First-principles data

r2SCAN predicts that the (20-1) facet of Zn2Ba in C2/c (Zn termination above Ba) has an E_vac − E_F of 2.69 eV.
r2SCAN gives the (001) facet of Ga2Zn3CdAg2S8 in P1 (S termination above CdZn, from the bulk band edges) an IP of 6.19 eV.
r2SCAN+U gives the (01-12) facet of MoInO4 in P-3m1 (2 O termination above O, from the bulk band edges) an IP of 6.90 eV.
r2SCAN with HSE06 band edges predicts that Ni substituting for Ag in Ag3PS4 in Pmn2_1 (site 4b at 0.22 0.3 0.45) has an unpaired-electron count n_unp at a net charge of +1 of 2, an unpaired-electron count n_unp at a net charge of 0 of 1 and an unpaired-electron count n_unp at a net charge of -1 of 0.00.
r2SCAN with HSE06 band edges gives Al substituting for Zn in Zn3Ag2F8 in C2/m (site 2a at 0 0 0, in the growth that favours it most) an E_f(q = +1, E_F = E_VBM) of -1.16 eV and an E_f(q = 0, E_F = E_VBM) of 2.32 eV.
HSE06 predicts that Mg substituting for Y in WY2O6 in P2_12_12_1 (site 4a at 0.02 0.1 0.47) has a (+1/-1) transition level above the valence band of 1.22 eV and a (+1/-1) transition level below the conduction band of 3.77 eV.
r2SCAN with HSE06 band edges gives Cr substituting for Cu in wurtzstannite CdCu2GeS4 (in the growth that favours it most) a ΔH_f (E_F = E_VBM + E_g/2) of 1.66 eV.
r2SCAN gives the (0001) facet of Zr2CO in R-3m (half a layer of O termination above Zr) an E_vac − E_F of 4.20 eV.
r2SCAN with HSE06 band edges predicts that Pm substituting for Na in NbLaNaKO5 in P4/nmm (in the growth that favours it most) has a ΔH_f (E_F = E_VBM + E_g/2) of -1.76 eV.
r2SCAN gives the (10-11) surface of SrPdAu4 in P-6m2 (ending in half a plane of Pd over Au and, on the other side, ending in half a plane of Pd over SrAu2) an average surface energy of 1.04 J/m2 and a mean direction-averaged surface stress (tensile positive) of 1.0 N/m.
r2SCAN gives the (110) facet of marcasite-type OsAs2 (As termination above As and 2 Os) a mean tensile surface stress (τ_11 + τ_22)/2 of 2.9 N/m.
r2SCAN+rVV10 with HSE06 band edges predicts that Sb on Sn's site in Ag2CdSnSeS3 in Cm (in the growth that favours it most) has a ΔH_f (E_F = E_VBM + E_g/2) of 0.66 eV.
r2SCAN+rVV10 with HSE06 band edges gives Br substituting for S in PtP2S6 in C2 (site 4c at 0.24 -0.0 0.76) a (+1/0) donor level above the valence band of 0.96 eV, a (+1/0) donor level below the conduction band of 0.96 eV, a (0/-1) acceptor level above the valence band of 1.77 eV and a (0/-1) acceptor level below the conduction band of 0.14 eV.
r2SCAN gives the (010) facet of Mo2W in Fmmm (Mo2W termination above Mo2W) a mean tensile surface stress (τ_11 + τ_22)/2 of 3.5 N/m.
DD-RSH-CAM predicts that Si substituting for Al in Al2Cu2Se3S in C2 (remark: further charges may be stable) has a (+1/-1) transition level above the valence band of 2.44 eV and a (+1/-1) transition level below the conduction band of 0.77 eV.
r2SCAN predicts that a complex of Al substituting for Zr and Y substituting for Zr in ZrHfO4 in Pc (an ordered alloy) (remark: the host may rearrange around Al_Zr–Y_Zr(+1)) has a (+1/0) donor level above the valence band of -0.06 eV.
r2SCAN gives the (0001) facet of ZnDyPO in R-3m (Zn termination above P, from the bulk band edges) (remark: 4f levels left out) a conduction band minimum below the vacuum level of 2.85 eV.
HSE06 predicts that the (110) facet of Y2P4O13 in C222_1 (O (out of YPO2) termination above O, YPO (out of YPO2) and O, from the bulk band edges) has a conduction band minimum below the vacuum level of 1.84 eV.
r2SCAN with HSE06 band edges predicts that P substituting for C in 4H-SiC in P6_3mc (site 2a at 0 0 0.19, in the growth that favours it most) (remark: further charges may be stable) has a ΔH_f (E_F = E_VBM + E_g/2) of 1.52 eV.
RPA+ on r2SCAN's orbitals predicts that Ca_i migration in ordered zincblende GaInAs2 (q=+2) has a migration barrier in the (0 0 1) plane of 1.26 eV.
HSE06 gives the (110) facet of thoreaulite (Ta2SnO6) (half a layer of O termination above Ta, 2 O, Sn, O, O and O, from the bulk band edges) an IP of 6.06 eV.
r2SCAN gives the (20-1) surface of V10Mn in C2/m (ending in V over V, V, V, V and Mn) an outward relaxation of surface V atoms relative to the slab center of -0.06 Å.
r2SCAN predicts that the (111) facet of Zn23Y6 in Fm-3m (3 Zn termination above 3 Y) has an E_vac − E_F of 3.56 eV.
r2SCAN+rVV10 with HSE06 band edges predicts that N substituting for Te in Ag2GeTeS2 in Imm2 (in the growth that favours it most) has a ΔH_f (E_F = E_VBM + E_g/2) of 2.73 eV.